Calculated properties

crystal, case, method, remark, result
Na interstitial at the abrupt Si(111)/SiO2 interface, 0.49·10¹⁴ at./cm², r²SCAN, an idealized interface; this method failed its lab check, segregation energy (from the interior of Si) -2.77 eV
Pt(001) on KCl(001) (rock salt structure), -, r2SCAN+rVV10, -, spacing 2.62 Å
Al0.4375Ga0.5625As/AlAs0.875Sb0.125 on AlAs0.875Sb0.125(001), -, HSE06 + spin-orbit coupling, -, electron barrier from the first layer into the second -0.134 eV; hole barrier from the first layer into the second 0.141 eV; calculated first layer's gap 1.737 eV; calculated second layer's gap 1.745 eV
MoTe2(0001) (P6_3/mmc) on top of HfGeO4(112) (I4_1/a), -, r2SCAN+rVV10 with HSE06 band edges, -, valence offset (film less substrate) 2.98 eV; conduction offset (film less substrate) -2.06 eV
"a-HfO2 with a largely disordered RuZr metal gate, with 7 O/nm² at the interface", -, r²SCAN, a learned potential made the glass; this method failed its lab check, effective work function 3.819 eV
Zn(0001) coating on orthorhombic perovskite-type CaSnO3(001), -, r2SCAN+rVV10, this method failed its lab check, work of separation 0.96 J/m²; work of adhesion (at most twice the metal's surface energy) 0.96 J/m²; contact angle 48 degrees
GdGaO3(100) (Pnma) grown on ZnTe(110) (F-43m), -, r2SCAN+rVV10, -, work of separation 0.49 J/m²; shortest distance across 2.00 Å; interface dipole -0.69 eV
Ni2Si/CdZnTe2(001) Schottky junction, -, r2SCAN with HSE06 band edges, this method failed a lab check: a barrier's change between two contacts on one III–V crystal; this method failed a lab check: a barrier's change between two nitrides or other such compounds on Si or Ge, electron barrier 0.84 eV; hole barrier 0.64 eV